Simulation summary

ZnTe₂O₃F₄ (space group Pmn2₁)
functional: HSE06+D3
mean atomic volume: 13.6 Å3/atom

Ca₃Zn₂O₅ (space group Pbam)
functional: r²SCAN
mean atomic volume: 13.2 Å3/atom

TiTaCr (space group P3m1)
functional: r²SCAN
mean atomic volume: 15.8 Å3/atom

CoPdZn₂ (space group Fm3̄m)
functional: GGA-PBEsol
mean atomic volume: 12.5 Å3/atom

PdTi₃O₈ (space group P2/m)
functional: HSE
mean atomic volume: 10.3 Å3/atom

Mg₂MnNi₂Ga (space group C2)
functional: r²SCAN
mean atomic volume: 14.6 Å3/atom

Cu2Be2O5 (space group P21)
functional: r²SCAN
mean atomic volume: 8.9 Å3/atom

Ba₂NiRuTe₆ (space group P2/m)
functional: r²SCAN
mean atomic volume: 32.5 Å3/atom

Zr3C (space group Cm), no spin
functional: r²SCAN
mean atomic volume: 18.8 Å3/atom

Ga₃S₇ (space group Cc)
functional: r2SCAN+rVV10
mean atomic volume: 23.3 Å3/atom

PbScF₇ (space group P1̄)
functional: r²SCAN
mean atomic volume: 13.8 Å3/atom

CsPbBi (space group Cmc2₁), spin-paired calculation
functional: r²SCAN
mean atomic volume: 44.6 Å3/atom

La2MgPtSe5 (space group P21/c)
functional: r2SCAN+rVV10
mean atomic volume: 24.3 Å3/atom

Nb2SeO6 (space group P21)
functional: r2SCAN+rVV10
mean atomic volume: 13.9 Å3/atom

Cu₃O₂ (space group Cmmm)
functional: r²SCAN
mean atomic volume: 15.5 Å3/atom

Ca3Co2O5 (space group C2)
functional: r2SCAN+U
mean atomic volume: 12.5 Å3/atom